DFT results

CrTa2CN2 [I4/mmm]
functional: HISS
computed energy band gap: 0.0 eV

Cs3GaF6 [I4/mmm]
functional: SCAN
computed energy band gap: 6.3 eV

orthorhombic ZnSnO2 [Imma]
functional: r2SCAN+rVV10
computed energy band gap: 1.7 eV

tetragonal Ta2MnCuPt12 [I4/mmm], (001) plane strained biaxially by +1%
functional: r2SCAN meta-GGA
computed energy band gap: 0.0 eV

trigonal Zr2TiSe3Te3 [P3m1], at 1.5 GPa
functional: HSE03
computed energy band gap: 0.0 eV

monoclinic BaSiP2O8 [C2/m]
functional: DFT-LDA
computed energy band gap: 5.4 eV

tetragonal ordered W0.75Mo0.25O3 [I4mm]
functional: EV93
computed energy band gap: 0.6 eV

Mg2Hg3ZnS6 [P3m1], at 0.5 GPa
functional: AM05
computed energy band gap: 0.7 eV

La2O3 [Pnma], -1% biaxial strain in the (100) plane
functional: PBE0
computed energy band gap: 4.5 eV
lab value: unstrained La2O3 (hexagonal, P-3m1): band gap 5.8 eV

CrCu2 [I4/mmm]
functional: SG4
remark: not the ground state; doubtful
computed energy band gap: 0.0 eV

tetragonal Hf2PdAs4 [P-4m2], +2.25% [110]/[001] shear strain
functional: HSE06 hybrid DFT
computed energy band gap: 0.0 eV

trigonal ordered AlSe0.75S0.25 [P3m1]
functional: GW (G0W0 from PBE)
computed energy band gap: 2.2 eV

triclinic C14H12N2S4 [P-1]
functional: DFT-LDA
computed energy band gap: 0.6 eV

orthorhombic TlSr2BiO5 [Immm]
functional: HSE06 hybrid DFT
computed energy band gap: 2.9 eV

orthorhombic IrCo3Ni [Imm2], (010) plane strained biaxially by +1%
functional: PBEsol+DMFT
computed energy band gap: 0.0 eV

hexagonal Y3Au2Ag3 [P-62m], under uniaxial strain of +3% in the [11-20] direction
functional: DFT-LDA
computed energy band gap: 0.0 eV